Simulation summary

Compound & Case & Theory & Remark & ZPE correction to E$_a$,fwd with ordinary hydrogen (protium) [eV] & Zero-point energy correction to the forward activation energy, with deuterium [eV] & ΔZPE of the reverse barrier with hydrogen [eV] & ΔE$_{ZPE}$,rev (D) [eV] & ΔE$_{ZPE}$ (reaction, H) [eV] & Zero-point energy correction to the reaction energy, with deuterium [eV] \\
\hline
SiO2 on Si(110) & Si dangling bond (backed by three Si, a centre of the Pb family) near the interface, 0.9 Å into the Si from interface 1, total charge 0, reaction: Si• + H2 → Si-H + H & r2SCAN & one path at one site in one model; the released atom ends up bonded, not free; only H's modes are counted; the same calculation in HSE06 missed its lab check & -0.120 & -0.085 & -0.162 & -0.114 & 0.042 & 0.030 \\